Simulation summary

At the r2SCAN level, Al at the Mo(110)/TaN(0001) coincidence interface with N-terminated WC-type TaN (one solute atom per 1.05 nm², matched at 15:14 surface cells, rotated by 0.4°, TaN strained by 1.4% and -0.7%) (remark: not checked against measurements; an idealized interface, with no sites tried inside the TaN) shows a segregation energy at the preferred site with respect to the substitutional position in bulk Mo (negative = exothermic) of -0.12 eV.

According to r2SCAN, Au-doped Σ9 (221)[1-10] symmetric tilt grain boundary in bcc Mo (substituting on the most compressed Mo site, one solute atom per 0.89 nm²) (remark: this method missed its lab check) has a segregation energy relative to a substitutional site in bulk Mo (negative = favorable segregation) of -1.31 eV.

According to r2SCAN, interfacial Ga at coincident Mo(001)/TiN(001) (substituting for Mo 3.1 Å from the interface plane, one solute atom per 0.79 nm², matched at 8:9 surface cells, rotated by 45°, TiN strained by -0.7% and -0.7%) (remark: not checked against measurements; an idealized interface, with no sites tried inside the TiN) has a segregation energy relative to a substitutional site in bulk Mo (negative = favorable segregation) of -0.17 eV.